Simulation summary

| formula | functional | result |
|---|---|---|
| elementary step AlF2I* + * → AlFI* + F* on Al3Ti(110) with Al termination | rev-vdW-DF2 | Al-F distance in the transition state (breaking bond) 3.05 Å; magnitude of the transition state's imaginary frequency (rigid slab) 120 cm-1; net Bader charge on the adsorbate in the transition state -1.62 e; zero-point correction to the forward barrier -0.02 eV |
| formation of Al(N(CH3)2)F* and F* from Al(N(CH3)2)F2* on the Al3Ta(110) surface terminated by aluminum | rev-vdW-DF2 | Al-F distance in the transition state (breaking bond) 2.61 Å; magnitude of the transition state's imaginary frequency (rigid slab) 113 cm-1; zero-point correction to the forward barrier -0.03 eV |
| AlF* + H* → Al* + HF* on the Rh(211) surface | rev-vdW-DF2 | Al-F distance in the transition state (breaking bond) 3.36 Å; F-H distance in the transition state (forming bond) 0.96 Å; magnitude of the transition state's imaginary frequency (rigid slab) 20 cm-1; net Bader charge on the adsorbate in the transition state 1.29 e; zero-point correction to the forward barrier 0.04 eV |
| the reaction AlHF2* → AlHF* + F* on Al-terminated RuAl(100) | rev-vdW-DF2 | Al-F distance in the transition state (breaking bond) 3.39 Å; magnitude of the transition state's imaginary frequency (rigid slab) 93 cm-1; net Bader charge on the adsorbate in the transition state -1.87 e; zero-point correction to the forward barrier -0.02 eV |
| surface reaction AlF3_ads → AlF2_ads + F_ads on single-crystal Ir(111) | rev-vdW-DF2 | Al-F distance in the transition state (breaking bond) 2.88 Å; magnitude of the transition state's imaginary frequency (rigid slab) 95 cm-1; net Bader charge on the adsorbate in the transition state 0.08 e; zero-point correction to the forward barrier -0.02 eV |
| Al(CH3)F* → Al(CH3)* + F* on Al/Rh-terminated RhAl(110) | rev-vdW-DF2 | Al-F distance in the transition state (breaking bond) 2.57 Å; magnitude of the transition state's imaginary frequency (rigid slab) 135 cm-1; net Bader charge on the adsorbate in the transition state 0.18 e; zero-point correction to the forward barrier -0.02 eV |
| the reaction Al(CH3)ClF* → Al(CH3)Cl* + F* on Al-terminated γ-TiAl(110) | rev-vdW-DF2 | Al-F distance in the transition state (breaking bond) 3.22 Å; magnitude of the transition state's imaginary frequency (rigid slab) 112 cm-1; net Bader charge on the adsorbate in the transition state -1.49 e; zero-point correction to the forward barrier -0.02 eV |
| surface reaction AlH3F_ads → AlH3_ads + F_ads on single-crystal W(110) | rev-vdW-DF2 | Al-F distance in the transition state (breaking bond) 3.49 Å; magnitude of the transition state's imaginary frequency (rigid slab) 95 cm-1; net Bader charge on the adsorbate in the transition state -0.81 e; zero-point correction to the forward barrier -0.05 eV |
| AlClF* → AlCl* + F* on Al/Ir-terminated IrAl(110) | rev-vdW-DF2 | Al-F distance in the transition state (breaking bond) 3.12 Å; magnitude of the transition state's imaginary frequency (rigid slab) 29 cm-1; net Bader charge on the adsorbate in the transition state 0.23 e; zero-point correction to the forward barrier -0.03 eV |
| AlHF2* → AlHF* + F* on Al/Ni-terminated NiAl(110) | rev-vdW-DF2 | Al-F distance in the transition state (breaking bond) 2.65 Å; magnitude of the transition state's imaginary frequency (rigid slab) 62 cm-1; net Bader charge on the adsorbate in the transition state -0.26 e; zero-point correction to the forward barrier -0.04 eV |
| the reaction AlF* + H* → Al* + HF* on Mo(321) | rev-vdW-DF2 | Al-F distance in the transition state (breaking bond) 3.01 Å; F-H distance in the transition state (forming bond) 0.96 Å; magnitude of the transition state's imaginary frequency (rigid slab) 32 cm-1; net Bader charge on the adsorbate in the transition state 0.40 e; zero-point correction to the forward barrier 0.04 eV |
| surface step AlF* + H* → Al* + HF* on the Al/Co-terminated CoAl(110) surface | rev-vdW-DF2 | Al-F distance in the transition state (breaking bond) 4.46 Å; F-H distance in the transition state (forming bond) 0.95 Å; magnitude of the transition state's imaginary frequency (rigid slab) 33 cm-1; net Bader charge on the adsorbate in the transition state 0.76 e; zero-point correction to the forward barrier 0.05 eV |